Simulation summary

* trigonal Mn$_3$Si$_2$Se$_6$ in #163: r2SCAN+rVV10 bulk elastic modulus 50 GPa
* orthorhombic Ga$_4$SnS$_7$ (gallium tin sulfide) in #31: r2SCAN bulk elastic modulus 24 GPa
* monoclinic CAsON$_2$S$_2$F$_5$ in #14: r2SCAN bulk elastic modulus 10 GPa
* orthorhombic LaSi (lanthanum silicide) in #63: r2SCAN bulk elastic modulus 66 GPa
* tetragonal Ga$_2$Te$_5$ (gallium telluride) in #87: r2SCAN+rVV10 bulk elastic modulus 24 GPa
* triclinic CaAsP$_2$ in #2: r2SCAN bulk elastic modulus 52 GPa
* tetragonal K$_3$NaSn$_3$Se$_8$ (potassium sodium tin selenide) in #125: r2SCAN+rVV10 bulk elastic modulus 20 GPa
* orthorhombic intermetallic Lu$_5$Pt$_4$ in #62: r2SCAN bulk elastic modulus 111 GPa
* tetragonal BiIn$_3$Te$_2$ (bismuth indium telluride) in #139: r2SCAN+rVV10 bulk elastic modulus 49 GPa
* orthorhombic TiTaSi (titanium tantalum silicide) in #69: r2SCAN bulk elastic modulus 189 GPa
* lizardite (Mg$_3$Si$_2$O$_5$(OH)$_4$) in #157: r2SCAN bulk elastic modulus 70 GPa
* monoclinic Ti$_3$SnO$_8$ (titanium tin oxide) in #3: r2SCAN+U bulk elastic modulus 219 GPa
* rhombohedral CaLaC (calcium lanthanum carbide) in #160: r2SCAN bulk elastic modulus 30 GPa
* monoclinic FeTiO$_3$ (iron titanium oxide) in #9: r2SCAN+U bulk elastic modulus 180 GPa; vs experimental value: FeTiO3 (ilmenite, R-3): bulk modulus = 177 GPa (single crystal, isothermal, K' assumed 4, diamond anvil cell XRD)
* orthorhombic SrGe$_6$N$_8$ in #44: r2SCAN bulk elastic modulus 119 GPa
* Hf3ZrC2 in R-3m: r2SCAN bulk elastic modulus 139 GPa
* MgZnFe4O8 in F-43m: r2SCAN+U bulk elastic modulus 179 GPa
* Hf2ZnB2 in Cmmm: r2SCAN bulk elastic modulus 172 GPa
* cubic intermetallic Ta$_2$MoTc in #225: r2SCAN bulk elastic modulus 257 GPa
* cubic Ba$_3$AsN in #221: r2SCAN bulk elastic modulus 43 GPa
* hexagonal intermetallic FeCo$_3$Ni$_3$ in #176: r2SCAN bulk elastic modulus 217 GPa
* triclinic U$_3$O$_8$(OH)$_2$ in #2: r2SCAN bulk elastic modulus 59 GPa
* pyrochlore In$_2$Ge$_2$O$_7$: r2SCAN bulk elastic modulus 229 GPa
* orthorhombic AgScSe$_2$ (silver scandium selenide) in #19: r2SCAN bulk elastic modulus 64 GPa